Calculated properties

Compound, Symmetry, Case, Theory, Remark, Result
appearance of O⁺ from gaseous AlO2 under electron impact (co-products: AlO + 2 e⁻), -, -, ωB97M-V//ωB97X-D3(BJ), not checked against measurements, thermochemical threshold Eth(0 K) 17.60 eV
amorphous In-Ga-Zn oxide (In:Ga:Zn = 1:1:2), -, "Zn atom (neighbours O at 1.86, 1.88 and 2.00 Å; nearest metal Zn at 3.00 Å; 1.99 Å from the defect) at an O vacancy (charge +1; the missing O was bonded to 2 In and 2 Zn; nearest metals Zn at 2.0 Å, In at 2.1 Å, In at 2.3 Å, Zn at 2.5 Å and In at 3.2 Å)", LAK on r²SCAN geometries, not checked against measurements; a learned potential made the glass; the isotropic part lacks core polarization; this form is never the stable one in HSE06, isotropic ⁶⁷Zn hyperfine coupling constant 30.4 MHz; principal ⁶⁷Zn HFCC (smallest in magnitude) 23.5 MHz; principal ⁶⁷Zn HFCC (middle in magnitude) 27.0 MHz; ⁶⁷Zn hyperfine principal value (largest in magnitude) 40.8 MHz
superlattice of alternating rutile TiO2 and GeO2 layers in the (110) orientation, -, "2 and 1 cation planes in turn, stress-free, space group Cmmm, the ideal rutile cell's axes a ≤ b", PBEsol on r²SCAN+rVV10 geometries, not checked against measurements, "avg. Ti Born effective charge (BEC, aa component) 5.70 e; bb component of the Born effective charge tensor averaged over Ti sites 5.70 e; average Born effective charge of Ti along the c axis 7.66 e; avg. Ge Born effective charge (BEC, aa component) 4.88 e; bb component of the Born effective charge tensor averaged over Ge sites 4.88 e; average Born effective charge of Ge along the c axis 4.47 e"
β-Si3N4, -, "C_Si center, charge +1, spin 1/2, about Cs symmetry, nucleus: C with 3 N at 1.37 to 1.40 Å, part of the defect, 2.51 Å from the atom with the most spin", r²SCAN on HSE06 geometries, -, net spin within the atom's Voronoi cell -0.002 electrons
gas-phase dissociative ionization e⁻ + InMe2(StBu) → InMe(StBu) + CH3⁺ + 2 e⁻, -, -, B2GP-PLYP-D3(BJ)//ωB97X-D3(BJ), not checked against measurements, thermochemical threshold Eth(0 K) 12.35 eV
gaseous ZnH(hmds), -, name: (bis(trimethylsilyl)amido)hydridozinc, B2GP-PLYP-D3(BJ)//ωB97X-D3(BJ), not checked against measurements, first vertical ionization energy 8.58 eV; adiabatic ionisation energy 8.11 eV
α-Al2O3, "R-3c, No. 167", "W_i center, charge +1, spin 1/2, about Ci symmetry", r²SCAN on HSE06 geometries, -, total aluminum spin population 0.04 electrons; total oxygen spin population 0.25 electrons; total tungsten spin population 0.71 electrons
an isolated pair of neutral Li and Hg atoms, -, "lowest electronic state found, spin-unrestricted", scalar-relativistic r²SCAN, -, expectation value of the total spin-squared operator S² at r = 0.4 Å 0.76; expectation value of the total spin-squared operator S² at r = 0.45 Å 0.76; expectation value of the total spin-squared operator S² at r = 0.5 Å 0.76; expectation value of the total spin-squared operator S² at r = 0.6 Å 0.76; expectation value of the total spin-squared operator S² at r = 0.7 Å 0.76; expectation value of the total spin-squared operator S² at r = 0.8 Å 0.76
Al, "Fm-3m, No. 225", "interstitial O paired with Ru substituting for Al, 108-site supercell, 3.37 Å apart, sharing 2 host neighbours, O beside 4 Al", r²SCAN, -, nearest O–Al separation 1.85 Å
amorphous In-Ga-Zn-O (In:Ga:Zn = 3:2:1), -, "17 non-hydroxyl O atoms (those within 4 Å of the defect) at an O vacancy holding two H (charge +2; as one H on metal and a hydroxyl; the missing O was bonded to 2 In, 1 Ga and 1 Zn; nearest metals Ga at 1.9 Å, Zn at 2.4 Å, In at 2.7 Å, In at 3.0 Å and In at 3.7 Å)", r²SCAN, "not checked against measurements; a learned potential made the glass; without the cell's charged background, about 0.2 eV higher per unit of positive charge", "mean O 1s ΔBE (initial state, same atoms, defective minus defect-free) 0.22 eV"
free-electron attachment to vapor-phase HfF3(NH3) releasing one fluorine atom and leaving HfF2(NH3)⁻ as a loosely bound adduct of its fragments, -, -, ωB97M-V//ωB97X-D3(BJ), not checked against measurements, thermochemical threshold Eth(0 K) 6.45 eV
ZrO2 in the tetragonal P42/nmc phase with 3.12% strontium and 3.12% tungsten substitution on the cation sublattice, -, "stress-free, one quasi-random Zr30SrWO64 cell", r²SCAN, not checked against measurements, one third of the trace of the optical dielectric tensor 5.03
reaction Rh(CH2CHCH2)3(g) → Rh(s) + 21/4 C(s) + 15/4 CH4(g), -, -, RPBE//rev-vdW-DF2, "this method missed its lab check, putting depositions too far uphill", reaction energy (electronic) -4.77 eV; Gibbs free energy of reaction at 200 °C and 1 bar partial pressure of each gas -6.46 eV; Gibbs free energy of reaction at 300 °C and 1 bar partial pressure of each gas -6.78 eV; Gibbs free energy of reaction at 400 °C and 1 bar partial pressure of each gas -7.08 eV
overall reaction Ru(CH2CHCHCH2)(CO)3(g) + 2 N2H4(g) → Ru(s) + 4 HCN(g) + 3 CO(g) + 5 H2(g), -, -, r²SCAN+rVV10//rev-vdW-DF2, "this method missed its lab check, putting depositions too far uphill", reaction energy (electronic) 7.92 eV; Gibbs free energy of reaction at 200 °C and 1 bar partial pressure of each gas 0.45 eV; Gibbs free energy of reaction at 300 °C and 1 bar partial pressure of each gas -0.80 eV; Gibbs free energy of reaction at 400 °C and 1 bar partial pressure of each gas -2.05 eV
an O vacancy near the interface of amorphous Al2O3 on amorphous SiO2, -, "4.7 Å into the amorphous SiO2 from interface 1, at a site bonded to 2 Si", r²SCAN, one site in one model; a lower state of another sort isn't counted; the same calculation in HSE06 missed its lab check, "effective electron correlation energy, U_eff, of the defect in charge state +1 -2.58 eV"
CsCl-type ScCu, -, -, PBEsol + Boltzmann transport, the same calculation in r2SCAN missed its lab check, "λ_mfp at 295 K, from ρλ/ρe-ph 4.48 nm; current-weighted electron mean free path at 295 K 4.63 nm"